Computed values

With PET-OMAD-S (machine-learned potential), we obtain for orthorhombic Y$_2$RhGe [Amm2] a lowest zone-center optical phonon frequency (negative if imaginary) of 103.1 cm^-1.
In experiments on unstrained BaAg2SiSe4 (tetragonal, I-42m), the band gap is 1.83 eV. With DFT-LDA, we obtain for tetragonal BaAg$_2$SiSe$_4$ [I$\bar{4}$2m] (+1% (001) biaxial strain) a theoretical band gap of 0.00 eV.
With GW (G0W0 from r2SCAN), we obtain for orthorhombic Mg$_2$ZnTe$_3$ [Cmc2$_1$] a theoretical band gap of 3.61 eV.
With HSE06 hybrid DFT, we obtain for orthorhombic PbZn$_4$Te$_5$ [Imm2] (in the unit cell of HgZn$_4$Te$_5$) a theoretical band gap of 1.50 eV.
With AM05, we obtain for tetragonal LiZn$_2$GaPb [I$\bar{4}$m2] (in the unit cell of LiZn$_2$GaAl) a near-Fermi-level density of states (DOS, window half-width ≈ 0.2 eV) of 0.179 states/eV per atom.
Calculations on tetragonal KAlS$_2$ [I$\bar{4}$m2] with DFT-LDA yield a theoretical E$_g$ (direct) of 2.720 eV.
Calculations on trigonal HfNb$_2$Se$_6$ [P$\bar{3}$1m] with DFT-LDA yield a near-Fermi-level density of states (DOS, window half-width ≈ 0.2 eV) of 0.512 states/eV per atom.
With r2SCANh, we obtain for rhombohedral ScAgSSe [R3m] a theoretical band gap of 2.00 eV.
Calculations on orthorhombic Sc$_2$SSe$_2$ [Immm] (at 1 gigapascals) with MACE-MPA-0 (machine-learned potential) yield an average volume per atom of 22.9 A^3/atom.
Calculations on monoclinic MgMn$_3$SeTe$_3$ [C2] (in the unit cell of MgMn$_3$STe$_3$) with HSE06 hybrid DFT yield a magnetic moment per atom of 0.00 μ_B/atom.
Calculations on monoclinic Fe$_6$Co$_4$NiPd [C2/m] with DFT (PBEsol) yield a compression modulus of 209 GPa.
Calculations on monoclinic Ca$_2$ICl$_3$ [Cm] with DD-RSH-CAM yield a theoretical band gap of 7.16 eV.